the Σ89 (850)[001] symmetric tilt grain boundary in fcc Ir was studied in DFT-r2SCAN, where its shortest Ir-Ir contact equals 2.38 Å.